First-principles data

compound; case; theory; remark; core-level Cl 2p3/2 binding energy (from the vacuum level of the adsorbate-free surface, calibrated to one measured line) [eV]
clean anatase-TiO2(101) slab; Cl atom (bonded to Si, and to Ti of the surface) of intact adsorbed SiMe3Cl, 0.86 nm⁻² coverage; r²SCAN ΔSCF on r²SCAN+rVV10 geometries; "its lab check passed, but had no case like this; at best metastable, as a reacted form is lower"; 205.17
clean Si0.5Ge0.5(100)-p(2×2) with buckled dimers; Cl atom (bonded to Si of the surface) of reacted Si2Cl6 (split into Cl5Si2 (on Ge) and Cl (on Si)), 0.82 nm⁻² coverage; PBEsol ΔSCF on r²SCAN+rVV10 geometries; "its lab check passed, but had no case like this; one random arrangement of the alloy; other products may be lower"; 203.84